Simulation summary

Compound; System; Functional; Result
cyclohexene adsorbed on α-cristobalite SiO2(101) with 4.9 single silanols per nm²; coverage 0.61 × 10¹⁴ cm⁻², molecular state; r2SCAN+rVV10; "surface distortion energy 0.08 eV; adsorbate distortion energy 0.00 eV; interaction energy of the deformed adsorbate and surface -0.69 eV; E_ads,nl (nonlocal dispersion part of the adsorption energy) -0.29 eV"
CH₃ adsorbed on hydroxylated α-Al₂O₃(0001) with 15.3 × 10¹⁴ bridging OH per cm²; coverage 0.73 × 10¹⁴ cm⁻², molecular state; r2SCAN+rVV10; "surface distortion energy 0.00 eV; adsorbate distortion energy 0.00 eV; interaction energy of the deformed adsorbate and surface -0.22 eV; E_ads,nl (nonlocal dispersion part of the adsorption energy) -0.10 eV; ΔE_ZPE on adsorption 0.05 eV; highest adsorbate harmonic frequency 3274 cm-1"